First-principles data

r2SCAN+rVV10 gives an In dopant on a Sn site in O3PbSn (space group #167) (1 in 6) a total spin moment m_s of the cell of 1 Bohr magnetons and a largest atomic spin magnetic moment of 0.122 Bohr magnetons.
r2SCAN predicts that a neutral missing Ga atom (site 3 of 6) in As2Ga6P3Sb (space group #25) (24-atom cell) (remark: doubtful: the moment doesn't fit the electron count, so bands are partly filled on this k-mesh) has a total spin moment m_s of the cell of 1.59 Bohr magnetons and a largest atomic spin magnetic moment of 0.190 Bohr magnetons.
mBJ predicts that Ge substituting for B (site 1 of 2) in YAB (YAl3B4O12) (space group R32) (1 in 8) has a total spin moment m_s of the cell of 1 Bohr magnetons.
MS0 gives a W dopant on a Ge site in thortveitite-type Ge2O7Sc2 (1 in 6) a total spin moment m_s of the cell of 2 Bohr magnetons and a largest atomic spin magnetic moment of 1.386 Bohr magnetons.
LDA predicts that Be substituting for B (6-fold site) in α-B (space group R-3m) (1 in 48) (remark: doubtful: the moment doesn't fit the electron count, so bands are partly filled on this k-mesh) has a total spin moment m_s of the cell of 0.884 Bohr magnetons and a largest atomic spin magnetic moment of 0.090 Bohr magnetons.
rVV10 predicts that a Cr dopant on an Ag site in AgCNO (space group #63) (25% Cr) (remark: doubtful: the moment doesn't fit the electron count, so bands are partly filled on this k-mesh) has a total spin moment m_s of the cell of 3.959 Bohr magnetons and a largest atomic spin magnetic moment of 3.156 Bohr magnetons.
PBEsol gives Lu substituting for Sr in Ruddlesden-Popper Sr2TiO4 (space group I4/mmm) (1 in 10) (remark: doubtful) a total spin moment m_s of the cell of 0.111 Bohr magnetons and a largest atomic spin magnetic moment of 0.016 Bohr magnetons.
LDA gives a Re dopant on a Hf site in tetragonal HfO3Sr (1 in 8) a total spin moment m_s of the cell of 3 Bohr magnetons and a largest atomic spin magnetic moment of 1.954 Bohr magnetons.
TASK gives a neutral Ag antisite on the Ca site in AgCa2F8La (space group #139) (24-atom cell) a total spin moment m_s of the cell of 0.999 Bohr magnetons and a largest atomic spin magnetic moment of 0.283 Bohr magnetons.
rVV10 gives a neutral missing Ta atom in BrCl2OTa (space group #12) (30-atom cell) a total spin moment m_s of the cell of 0.983 Bohr magnetons and a largest atomic spin magnetic moment of 0.128 Bohr magnetons.
PBEsol gives a Mn dopant on a Pb site in rock-salt PbTe (space group #225) (1 in 16) a total spin moment m_s of the cell of 5 Bohr magnetons and a largest atomic spin magnetic moment of 4.415 Bohr magnetons.
LDA predicts that a Te dopant on an I site in ISbSe (space group #62) (8.33% Te) (remark: doubtful) has a total spin moment m_s of the cell of 0.434 Bohr magnetons and a largest atomic spin magnetic moment of 0.251 Bohr magnetons.